compound & system & method & remark & result \\
\hline
SiBr$_3$I(ads) → SiBr$_3$(ads) + I(ads) on Si-terminated C54-phase TiSi$_2$(111) & - & r2SCAN+rVV10//rev-vdW-DF2 & not checked against measurements & ΔE$_{rxn}$ (species adsorbed separately) -1.18 eV \\
regular O site near the interface between amorphous InGa$_3$Zn$_2$O$_8$ and amorphous HfO$_2$ on top of it & 2.0 Å into the amorphous HfO2 from interface 1, total charge +1, reaction: O-H → H on another O, sought towards the channel's middle & DFT-HSE06 & one path at one site in one model; the reactants have a lower arrangement; the products have a lower arrangement; not checked against measurements & energy of the final state relative to the initial state -0.56 eV \\
an O vacancy near the interface of amorphous HfO2 on monolayer WSe2 & 1.5 Å into the amorphous HfO2 from interface 2, at a site bonded to 3 Hf & r2SCAN+rVV10 & one site in one model; shallow levels aren't counted; a nearby site is lower; a lower state of another sort isn't counted; a lower structure may be missing & charge state stable throughout the bandgap of single-layer WSe$_2$ 2 e \\
the gas-phase protolysis NbF5 + HI → NbF4I + HF & - & r2SCAN-D4//ωB97X-D3(BJ) & the same calculation in ωB97M-V missed its lab check on transition metals' reaction enthalpies & heat of reaction ΔH at 298 K 44.4 kJ/mol \\
rutile cell of 8 TiO$_2$ formula units with 2 Ti replaced with La and 1 O atom removed & (001) film, -2% biaxial misfit strain, most stable of the configurations tested, P1 phase, ideal rutile frame with a ≤ b & DFT (LDA) & the same calculation in r2SCAN+rVV10 missed its lab check; the rutile cell is partly reconstructed; r2SCAN+rVV10 missed a lab check of how strain shifts anatase's soft mode; undoped rutile TiO2 comes out much too soft & soft phonon frequency for polarization along a 172 cm-1; soft TO mode frequency for E ∥ b 225 cm-1; frequency of the soft mode polarized along c 134 cm-1; relative contribution of the soft mode to the lattice dielectric constant along a 0.10; relative weight of the soft mode in the phonon part of the permittivity (E ∥ b) 0.20; ratio of the soft-mode dielectric strength to the ionic permittivity along c 0.10 \\
P at the Σ13 (431)[-111] symmetric tilt grain boundary in bcc Mo & one solute atom per 1.01 nm² & RPBE & the same calculation in r2SCAN missed its lab check & E$_{seg}$,min (from a bulk Mo substitutional site, negative if bound) -1.38 eV \\
Ni/Si-terminated NiSi(111) with an adlayer of C atoms & surface cell area 1.16 nm² & optB88-vdW//rev-vdW-DF2 & not checked against measurements; the surface itself rearranges; at best metastable in rev-vdW-DF2 & E$_f$ per adsorbate at 13.0 nm⁻² (average, referenced to CH$_4$(g) and H$_2$(g)) 2.34 eV \\
InGaZnO$_4$ in the amorphous phase & O atom (of a hydroxyl; neighbours Zn at 1.96 Å (which has 4 O), Zn at 2.14 Å (5 O), Ga at 2.30 Å (6 O); H at 0.983 Å; 0.98 Å from the defect) at interstitial H (charge +1; as a hydroxyl; nearest metals Ga at 2.5 Å, Zn at 2.5 Å, Zn at 2.7 Å, Ga at 2.8 Å and Ga at 3.0 Å) & LAK on r2SCAN geometries & such values missed their lab check; a learned potential made the glass; includes a lasting rearrangement of the glass & nuclear quadrupole coupling constant C_Q of ¹⁷O -4.81 MHz; quadrupolar asymmetry parameter η$_Q$ 0.64 \\